{"formula": "a-SiO2 with 4.1 OH/nm²", "case": "etch step (*O)3Si(OH) + HF(g) → (*O)3SiF + H2O(g) (HF replacing OH, with a neighbouring group of the surface as the proton's relay), Si site with initial Si–O bond lengths of 1.60, 1.63, 1.64 and 1.64 Å, cell area 1.45 nm²", "xc": "transition-state theory on ωB97M-V//r2SCAN+rVV10", "remark": "r2SCAN+rVV10 missed its lab check on barriers; one patch of a glass that a learned potential made; one site of one small amorphous model; the surface is metastable, as it has a lower form", "log10 of the rate of crossing the barrier in s⁻¹ (from the gas at 1 Torr, per free site, 25 °C)": -15.2, "log10 of the rate of crossing the barrier in s⁻¹ (from the gas at 1 Torr, per free site, 250 °C)": -8.0, "log10 of the rate of crossing the barrier in s⁻¹ (from the gas at 1 Torr, per free site, 600 °C)": -4.3, "log10 of the rate constant of crossing the barrier in s⁻¹ (from the adsorbed state, 25 °C)": -13.5, "log10 of the rate constant of crossing the barrier in s⁻¹ (from the adsorbed state, 250 °C)": -2.7, "log10 of the rate constant of crossing the barrier in s⁻¹ (from the adsorbed state, 600 °C)": 3.1}
{"formula": "InGaZnO4", "sg": "P2/m", "case": "N on O's site next to a vacancy of In, with its cations ordered, in its lowest form at each charge", "xc": "DFT-HSE06", "remark": "the supercell may bias an open shell's anisotropy; its two charges lie on unlike sites or axes; a charge isn't stable at this strain; not checked against measurements", "transition level above the valence band top at a hydrostatic volume change of +1.5% (+1/0) [eV]": 2.279, "transition level above the valence band top at -1% strain under uniaxial stress along [100] (+1/0) [eV]": 2.264}